r2SCAN predicts that an O atom (bonded to 3 Ga; 2.76 Å from the defect) at an O vacancy (charge 0; the missing O was bonded to 3 Ga; nearest metals Ga at 1.5 Å, Ga at 2.0 Å, Ga at 2.1 Å, In at 3.5 Å and Ga at 3.7 Å) in indium gallium oxide (amorphous, 1 In per 5 Ga) (remark: such values missed their lab check; a learned potential made the glass) has a C_Q (e²qQ/h) of ¹⁷O of 4.85 MHz and an asymmetry parameter η of the electric field gradient tensor of 0.49.
LAK on r²SCAN geometries gives an O atom (neighbours In at 2.01 Å (which has 5 O), In at 2.11 Å (5 O), In at 2.19 Å (5 O); 2.63 Å from the defect) at an O vacancy (charge +2; the missing O was bonded to 3 In and 1 Ga; nearest metals In at 2.3 Å, In at 2.4 Å, Ga at 2.4 Å, In at 2.5 Å and Ga at 3.7 Å) in amorphous In-Ga-Zn oxide (In:Ga:Zn = 3:2:1) (remark: such values missed their lab check; a learned potential made the glass) a C_Q (e²qQ/h) of ¹⁷O of -3.86 MHz and an asymmetry parameter η of the electric field gradient tensor of 0.80.
LAK on r²SCAN geometries gives an O atom (bonded to 2 In and 1 Ga; 3.77 Å from the defect) at interstitial H (charge -1; as H on metal; nearest metals Zn at 1.7 Å, Ga at 1.8 Å, In at 2.6 Å, Ga at 3.0 Å and Zn at 3.0 Å) in amorphous oxide with a metal composition of In:Ga:Zn = 2:1:3 (remark: such values missed their lab check; a learned potential made the glass; usually not the lowest form at this charge) a C_Q (e²qQ/h) of ¹⁷O of 4.69 MHz.
r²SCAN with semicore states gives an O atom (bonded to 2 Ga and 1 Zn at 1.80 to 1.92 Å) in gallium zinc oxide (amorphous, 5 Ga per 1 Zn) (defect-free quenched configuration #3) (remark: such values missed their lab check; a learned potential made the glass) a C_Q (e²qQ/h) of ¹⁷O of 5.34 MHz.
r²SCAN with semicore states gives an O atom (bonded to 1 In and 2 Ga at 1.87 to 2.05 Å) in indium gallium oxide (amorphous, 1 In per 2 Ga) (defect-free quenched configuration #7) (remark: such values missed their lab check; a learned potential made the glass) a C_Q (e²qQ/h) of ¹⁷O of 4.78 MHz.
r²SCAN with semicore states gives an O atom (bonded to 3 In at 2.06 to 2.17 Å) in indium zinc oxide (amorphous, 5 In per 1 Zn) (defect-free quenched configuration #5) (remark: such values missed their lab check; a learned potential made the glass) a C_Q (e²qQ/h) of ¹⁷O of 5.29 MHz.
HSE06 on r²SCAN geometries gives an O atom (bonded to 1 In and 2 Zn; 1.99 Å from the defect) at interstitial H (charge +1; as a hydroxyl; nearest metals Zn at 2.4 Å, Zn at 2.6 Å, In at 2.7 Å, In at 2.9 Å and In at 2.9 Å) in indium zinc oxide (amorphous, 2 In per 1 Zn) (remark: such values missed their lab check; a learned potential made the glass) a C_Q (e²qQ/h) of ¹⁷O of -5.09 MHz.
HSE06 on r²SCAN geometries predicts that an O atom (bonded to 3 In and 1 Ga; 3.79 Å from the defect) at two interstitial H from a split H2 (charge 0; as one H on metal and a hydroxyl; the metals nearest to either H are In at 1.9 Å, In at 2.0 Å, In at 2.5 Å, In at 2.6 Å and In at 2.7 Å) in amorphous oxide with a metal composition of In:Ga:Zn = 10:1:1 (remark: such values missed their lab check; a learned potential made the glass) has a C_Q (e²qQ/h) of ¹⁷O of 3.09 MHz.
LAK on r²SCAN geometries gives an O atom (bonded to 3 In and 1 Zn; 2.61 Å from the defect) at an O vacancy holding one H (charge +1; as H on metal; the missing O was bonded to 3 In and 1 Ga; nearest metals In at 2.3 Å, In at 2.4 Å, Ga at 2.4 Å, In at 2.5 Å and Ga at 2.8 Å) in amorphous oxide with a metal composition of In:Ga:Zn = 2:3:1 (remark: such values missed their lab check; a learned potential made the glass) a C_Q (e²qQ/h) of ¹⁷O of -3.04 MHz.
r2SCAN predicts that an O atom (bonded to 2 In and 1 Ga; 3.27 Å from the defect) (the lower in coupling of 2 such) at an O vacancy holding one H (charge -1; as H on metal; the missing O was bonded to 1 In and 2 Ga; nearest metals In at 1.7 Å, Ga at 1.9 Å, Ga at 2.4 Å, In at 3.2 Å and Ga at 3.4 Å) in amorphous In-Ga oxide (In:Ga = 2:1) (remark: such values missed their lab check; a learned potential made the glass; it may ionize in a larger cell; metals trap two of the electrons, and in HSE06 such forms are almost never as stable as charge +1) has a C_Q (e²qQ/h) of ¹⁷O of 4.64 MHz and an asymmetry parameter η of the electric field gradient tensor of 0.50.
HSE06 on r²SCAN geometries predicts that an O atom (bonded to 2 In and 1 Ga; 2.58 Å from the defect) at interstitial H (charge +1; as a hydroxyl; nearest metals Ga at 2.4 Å, Ga at 2.5 Å, In at 2.6 Å, Ga at 2.7 Å and In at 3.0 Å) in amorphous In-Ga-Zn oxide (In:Ga:Zn = 1:2:1) (remark: such values missed their lab check; a learned potential made the glass) has a C_Q (e²qQ/h) of ¹⁷O of 4.08 MHz.
HSE06 on r²SCAN geometries predicts that an O atom (bonded to 1 Ga and 2 Zn; 3.45 Å from the defect) at an O vacancy (charge +2; the missing O was bonded to 2 Ga and 2 Zn; nearest metals Ga at 2.1 Å, Ga at 2.3 Å, Zn at 2.4 Å, Zn at 2.7 Å and Ga at 3.6 Å) in gallium zinc oxide (amorphous, 2 Ga per 1 Zn) (remark: such values missed their lab check; a learned potential made the glass) has a C_Q (e²qQ/h) of ¹⁷O of 5.24 MHz.
LAK on r²SCAN geometries predicts that an O atom (of a hydroxyl; neighbours Ga at 1.91 Å (which has 4 O), Ga at 1.93 Å (4 O); H at 0.980 Å; 0.98 Å from the defect) at interstitial H (charge -1; as a hydroxyl; nearest metals Ga at 2.4 Å, Ga at 2.4 Å, Zn at 2.6 Å, Ga at 3.2 Å and Ga at 3.3 Å) in amorphous InGaZnO4 (cooled at 3 K/ps) (remark: such values missed their lab check; a learned potential made the glass; it may ionize in a larger cell; metals trap two of the electrons, and in HSE06 such forms are almost never as stable as charge +1) has a C_Q (e²qQ/h) of ¹⁷O of 7.04 MHz and an asymmetry parameter η of the electric field gradient tensor of 0.77.
r2SCAN predicts that an O atom (bonded to 2 Ga; 1.68 Å from the defect) at interstitial H (charge -1; as a hydroxyl; nearest metals Ga at 2.5 Å, Ga at 2.5 Å, Ga at 2.7 Å, Ga at 3.2 Å and Ga at 3.2 Å) in non-crystalline Ga2O3 (remark: such values missed their lab check; a learned potential made the glass; metals trap two of the electrons; the sign means little, as η is near 1) has a C_Q (e²qQ/h) of ¹⁷O of -4.64 MHz and an asymmetry parameter η of the electric field gradient tensor of 0.97.
LAK on r²SCAN geometries gives an O atom (bonded to 2 Ga and 1 Zn at 1.85 to 2.02 Å) in amorphous Ga-Zn oxide (Ga:Zn = 1:2) (defect-free, quenched sample 6) (remark: such values missed their lab check; a learned potential made the glass) a C_Q (e²qQ/h) of ¹⁷O of 4.75 MHz.
LAK on r²SCAN geometries predicts that an O atom (bonded to 4 Zn at 1.95 to 2.30 Å) in amorphous In-Zn oxide (In:Zn = 1:3) (defect-free, quenched sample 6) (remark: such values missed their lab check; a learned potential made the glass) has a C_Q (e²qQ/h) of ¹⁷O of 1.98 MHz.
r²SCAN with semicore states gives an O atom (bonded to 2 In and 2 Zn at 1.99 to 2.26 Å) in amorphous In-Zn oxide (In:Zn = 1:2) (defect-free, quenched sample 5) (remark: such values missed their lab check; a learned potential made the glass) a C_Q (e²qQ/h) of ¹⁷O of -1.55 MHz.
LAK on r²SCAN geometries predicts that an O atom (of a hydroxyl; neighbours Ga at 1.85 Å (which has 4 O), Zn at 1.93 Å (4 O); H at 1.012 Å; 1.01 Å from the defect) at interstitial H (charge -1; as a hydroxyl; nearest metals Ga at 2.2 Å, Ga at 2.5 Å, Zn at 2.6 Å, Zn at 2.6 Å and Zn at 2.9 Å) in gallium zinc oxide (amorphous, 1 Ga per 5 Zn) (remark: such values missed their lab check; a learned potential made the glass; it may ionize in a larger cell; metals trap two of the electrons, and in HSE06 such forms are almost never as stable as charge +1) has a C_Q (e²qQ/h) of ¹⁷O of 4.81 MHz and an asymmetry parameter η of the electric field gradient tensor of 0.72.
r2SCAN gives an O atom (bonded to 3 In and 1 Zn; 2.92 Å from the defect) at an O vacancy holding two H (charge +2; as one H on metal and a hydroxyl; the missing O was bonded to 2 In and 2 Zn; nearest metals Zn at 1.9 Å, In at 2.1 Å, Zn at 2.6 Å, In at 3.0 Å and In at 3.6 Å) in indium zinc oxide (amorphous, 1 In per 1 Zn) (remark: such values missed their lab check; a learned potential made the glass) a C_Q (e²qQ/h) of ¹⁷O of -3.47 MHz and an asymmetry parameter η of the electric field gradient tensor of 0.51.
LAK on r²SCAN geometries gives an O atom (bonded to 3 Ga and 1 Zn; to 2 Ga and 1 Zn without the defect; 3.21 Å from the defect) at interstitial H (charge +1; as a hydroxyl; nearest metals Ga at 2.3 Å, Ga at 2.4 Å, Ga at 2.7 Å, Ga at 3.0 Å and Ga at 3.0 Å) in amorphous oxide with a metal composition of In:Ga:Zn = 1:4:1 (remark: such values missed their lab check; a learned potential made the glass) a C_Q (e²qQ/h) of ¹⁷O of -3.25 MHz.